Calculations on substitutional Er on the La site (Er_La) in rhombohedral LaAlO₃ (R-3c, no. 167) with r2SCAN meta-GGA (remark: this charge state isn't settled) yield a minimum Er–O interatomic distance in charge state +2 of 2.28 Å, an off-centre displacement of the Er atom at charge +2 of 0.34 Å, a minimum Er–O interatomic distance in charge state +1 of 2.37 Å and an off-centre displacement of the Er atom at charge +1 of 0.20 Å.